First-principles data

r2SCAN+rVV10 predicts that the band of the N-H stretch of hydrogen-bonded NH2 bonded to Si (one mode per cell) at the reacting site after the step N-HfCl2(NH2)* + NH3 → N-HfCl(NH2)2* + HCl (earlier: HfCl4 binds at N-H and loses Cl as HCl, then NH3 replaces the grafted group's Cl with NH2, releasing HCl) on β-Si3N4(0001) (NH2: 6.0 nm⁻², NH: 6.0 nm⁻²) (1.5 nm² cell) (remark: such values missed their lab check in r2SCAN+rVV10; the product may have lower forms; rough for a hydrogen-bonded group) has a fundamental frequency in the Morse oscillator model of 3082 cm-1.

r2SCAN+rVV10 gives the band of the O-H stretch of weakly hydrogen-bonded OH bonded to Si (one mode per cell) at the reacting site after the step O-H* + O-Hf(NEtMe)3* → (O)2Hf(NEtMe)2* + HNEtMe (earlier: Hf(NEtMe)4 binds at O-H and loses NEtMe as HNEtMe) on SiO2 (amorphous, surface OH: 4.1 nm⁻²) (1.5 nm² cell) (remark: such values missed their lab check in r2SCAN+rVV10; one small patch, and a learned potential made the glass; the product may have lower forms; rough for a hydrogen-bonded group) a fundamental frequency in the Morse oscillator model of 3571 cm-1.